{"compound": "V2O3", "space_group": "R-3m", "lab value": "V2O3 (α-Al2O3 type (trigonal), R-3c): bulk modulus = 168.3 GPa (single crystal, 273 K, adiabatic, Hill average, ultrasonic pulse)", "method": "PBEsol", "bulk modulus [GPa]": 83}
{"compound": "SnC", "space_group": "Fm-3m", "method": "PBEsol", "bulk modulus [GPa]": 149}
{"compound": "TaNbBi2", "space_group": "Imm2", "method": "PET-OMat-S (machine-learned potential)", "bulk modulus [GPa]": 110}
{"compound": "B1 CdS", "lab value": "CdS (hexagonal, P63mc): bulk modulus = 61.4 GPa (single crystal, 293 K, Reuss value from single-crystal elastic constants)", "method": "LAK", "bulk modulus [GPa]": 72}
{"compound": "half-Heusler SnAuMg", "method": "PBEsol", "bulk modulus [GPa]": 78}
{"compound": "NiCu7In4", "space_group": "P-3m1", "method": "PET-OMat-S (machine-learned potential)", "bulk modulus [GPa]": 107}
{"compound": "Zn3SeTe2", "space_group": "I-4m2", "method": "LDA", "bulk modulus [GPa]": 59}
{"compound": "MoIrO5", "space_group": "Amm2", "method": "SevenNet-0 (machine-learned potential)", "bulk modulus [GPa]": 176}